- Zn3AsICl2 (Pm): r2SCAN+rVV10 formation enthalpy -0.81 eV atom⁻¹
- Zn<sub>2</sub>B<sub>3</sub>O<sub>6</sub> (#217): r2SCAN magnetization M 0.00 μ_B/atom
- LiPtAl<sub>2</sub> (#225): PBE magnetization M 0.00 μ_B/atom
- Tl2MgO2Cl4 (C2/m): r2SCAN+rVV10 formation enthalpy -1.37 eV atom⁻¹